Computed values

Ca1 Ge1 Li2 (F-43m) by DFT-r2SCAN => average volume per atom 20.1 Å³/atom
BeB2C2 (Pmmn) by DFT-r2SCAN => density 2.33 g/cc, cohesive energy 6.43 eV/atom
Cu1 Fe1 O2 (Pna21) by DFT-r2SCAN => density 5.44 g/cc, cohesive energy 4.71 eV/atom [lab value: Cu1 Fe1 O2 (delafossite, R-3m): density 5.503 g/cm³ (calculated from lattice constants, X-ray cell)]
F1 S1 Y1 (P63/mmc) by DFT-r2SCAN => formation energy from the elements -3.31 eV/atom
Mo1 Os1 Ta1 V1 (P4/nmm) by DFT-r2SCAN => calculated E_gap 0.00 eV
matlockite-type CaHBr by r²SCAN+rVV10 => exfoliation energy 16.7 meV Å⁻²
N8 Na4 Si5 (C2) by DFT-HSE06 => formation energy from the elements -0.93 eV/atom
Be2 Pr1 Si2 (I4/mmm) by DFT-PBE => elastic shear modulus 33 GPa, Young's modulus 88 GPa